Simulation summary

Task: estimate the SevenNet-l3i5 (machine-learned potential) result for Li4BaSe2I2 (P4/mmm).
Answer: elastic stiffness c44 5.96 GPa

Q: What does PBE give for L12 MnNi$_3$(111) (8.2 Å thick film)?
A: The average nearest-neighbor distance is 2.485 Å, the slab thickness between the outermost nuclei is 6.315 Å and the shortest interatomic contact is 2.478 Å.